Simulation summary

TiNi4GeO8 (#8) by r²SCAN+U → crystal density 5.54 g/cc, energy relative to the most stable decomposition products 85 meV/atom
PtTeCl2 (#2) by r²SCAN+rVV10 → crystal density 6.67 g/cc, energy relative to the most stable decomposition products 1 meV/atom, cohesive energy Ec 3.45 eV per atom
NaAlSe2 (I4/mcm) by r²SCAN → crystal density 3.75 g/cc, energy relative to the most stable decomposition products 25 meV/atom, cohesive energy Ec 3.64 eV per atom
CuCaF4 (#140) by r²SCAN+U → crystal density 4.00 g/cc, energy relative to the most stable decomposition products -13 meV/atom
NbSeSCl2 (#12) by r²SCAN+rVV10 → crystal density 4.04 g/cc, energy relative to the most stable decomposition products 1 meV/atom, cohesive energy Ec 4.26 eV per atom
Cs2KTaO8 (#121) by r²SCAN → crystal density 4.77 g/cc, energy relative to the most stable decomposition products 152 meV/atom, cohesive energy Ec 4.29 eV per atom
Sn2Si2O7 (#2) by r²SCAN+rVV10 → crystal density 4.94 g/cc, energy relative to the most stable decomposition products 81 meV/atom, cohesive energy Ec 5.70 eV per atom
AlBiSeCl4 (#82) by r²SCAN+rVV10 → crystal density 3.82 g/cc, energy relative to the most stable decomposition products 5 meV/atom, cohesive energy Ec 3.44 eV per atom
CuNaO (#139) by r²SCAN+U → crystal density 3.80 g/cc, energy relative to the most stable decomposition products -57 meV/atom
TlSc3O (#221) by r²SCAN+rVV10 → crystal density 6.84 g/cc, energy relative to the most stable decomposition products -24 meV/atom, cohesive energy Ec 5.15 eV per atom, density of states at the Fermi energy 0.60 per eV per atom
Al6C3N2 (#166) by r²SCAN+rVV10 → crystal density 3.05 g/cc, energy relative to the most stable decomposition products 102 meV/atom, cohesive energy Ec 5.67 eV per atom; vs lab value: density 3.04 g/cm³
In2SbTe (#123) by r²SCAN → crystal density 6.85 g/cc, energy relative to the most stable decomposition products 113 meV/atom, cohesive energy Ec 2.65 eV per atom, density of states at the Fermi energy 0.32 per eV per atom
CdNa7 (#225) by r²SCAN → crystal density 1.71 g/cc, energy relative to the most stable decomposition products 38 meV/atom, cohesive energy Ec 1.07 eV per atom, density of states at the Fermi energy 0.55 per eV per atom
kesterite copper zinc silicon sulfide (#82) by r²SCAN+rVV10 → crystal density 4.09 g/cc, energy relative to the most stable decomposition products -19 meV/atom, cohesive energy Ec 4.07 eV per atom; vs lab value: Cu2ZnSiS4 (β, orthorhombic): density 3.981 g/cm³ (180 K, X-ray density)
TiMoC2 (R-3m) by r²SCAN → crystal density 6.85 g/cc, energy relative to the most stable decomposition products 109 meV/atom, cohesive energy Ec 6.91 eV per atom, density of states at the Fermi energy 0.31 per eV per atom
olivine-type cadmium orthogermanate (#62) by r²SCAN+rVV10 → crystal density 6.31 g/cc, energy relative to the most stable decomposition products -19 meV/atom, cohesive energy Ec 4.20 eV per atom; vs lab value: density 6.4 g/cm³ (olivine, direct density measurement)
TiSe3 (P21/m) by vdW-DF3-opt2 → crystal density 5.62 g/cc, energy relative to the most stable decomposition products 6 meV/atom, density of states at the Fermi energy 0.27 per eV per atom
BaCuSn2 (Cmcm) by PBEsol → crystal density 6.92 g/cc, energy relative to the most stable decomposition products -6 meV/atom, density of states at the Fermi energy 0.46 per eV per atom
Nd5V2O12 (C2/m) by r²SCAN → crystal density 6.28 g/cc, energy relative to the most stable decomposition products 25 meV/atom
Mo3Nb (#225) by r²SCAN → crystal density 9.80 g/cc, energy relative to the most stable decomposition products -1 meV/atom, cohesive energy Ec 5.92 eV per atom, density of states at the Fermi energy 0.53 per eV per atom
YCCl (#12) by rev-vdW-DF2 → crystal density 3.86 g/cc, energy relative to the most stable decomposition products 17 meV/atom, density of states at the Fermi energy 0.27 per eV per atom
Ba2SrB18 (P4/mmm) by r²SCAN → crystal density 4.04 g/cc, energy relative to the most stable decomposition products 2 meV/atom, cohesive energy Ec 6.10 eV per atom
Ga5As3Te3 (#25) by rev-vdW-DF2 → crystal density 5.37 g/cc, energy relative to the most stable decomposition products 12 meV/atom
Ag2GeTe2Se (#44) by r²SCAN+rVV10 → crystal density 5.99 g/cc, energy relative to the most stable decomposition products 58 meV/atom, cohesive energy Ec 3.09 eV per atom, density of states at the Fermi energy 0.20 per eV per atom